Calculated properties

With PET-OMat-S (machine-learned potential), we obtain for MoTi5N6 (space group P4/mmm) an energy of formation of -1.51 eV/atom. With r2SCAN+D3(BJ)-ATM, we obtain for RbIrS2 (space group R-3m) a volume of 20.8 Å³/atom. With HSE06 hybrid DFT, we obtain for ferroelectric NaNO2 an energy of formation of -0.85 eV/atom. Experimentally, it has a formation enthalpy of -359.4 kJ/mol (298 K). Calculations on L10 VPt (+3% equibiaxial strain in (100)) with HSE12s (remark: without LO-TO splitting) yield a top optical phonon of 210 cm-1. Calculations on Zn2Cu (space group P4/nmm) with HSE06 hybrid DFT yield a density of states within about 0.2 eV of the Fermi level of 0.186 states/eV per atom. Calculations on Ge3Se4O2 (space group P1) (+2.4% biaxial strain in the (010) plane) with DFT-LDA yield an energy relative to the unstrained cell of 5.723 meV/atom and a mean in-plane stress, positive in tension of 1.688 GPa. Calculations on KAlSbH (space group R3m) ((0001) in-plane biaxial strain of +2%, no out-of-plane cell relaxation) with r2SCAN meta-GGA yield a mean distance to the nearest neighbour of 2.214 Å, a shortest distance from K to its first shell of neighbours of 2.825 Å and a longest distance from K to its first shell of neighbours of 2.825 Å. With DFT (PBEsol), we obtain for Mo2SiGe (space group P2/m) a volume of 14.7 Å³/atom. Calculations on Be6ZnS2Se5 (space group R3m) with r2SCAN meta-GGA yield a mean electron mass of 0.36 m_e. With BEEF-vdW, we obtain for AgCuTlInTe4 (space group I-4) a volume of 34.9 Å³/atom. With rSCAN, we obtain for Be4Te3O (space group P-43m) (remark: doubtful: it includes the strain energy of another functional's geometry) an energy of formation of -0.67 eV/atom. With PBEsol+D3, we obtain for BaLa2SnO6 (space group R3) an energy of formation of -2.86 eV/atom.